Simulation summary

When Zr11Ge5O32 (space group P-4) is calculated with PBEsol, the magnetic moment is 0.0 Bohr magnetons per atom.
We ran r2SCAN+rVV10 on Cs2Cd2AsI3 (space group P-4m2) and found that its D_calc is 4.95 g/cm³, its formation energy with respect to competing phases is 17 meV per atom and its cohesive energy (E_coh) is 2.53 eV per atom.
We ran r2SCAN on CaInN (space group P4/nmm) (wavelength: 633, thickness: 10) and found that its lowest principal plasma energy is 1.30 eV, its plasma frequency anisotropy ωp,mid/ωp,max along the principal axes is 1, its reflectance at 633 nm is 43 %, its plasmonic quality factor −ε1/ε2 at 633 nm is 0.00, its lightness L* is 67 and its CIELAB a* is 0.00.
When VSiO(PO4)2 (space group P-1) is calculated with r2SCAN+U, the OH adsorption free energy is 0.15 eV.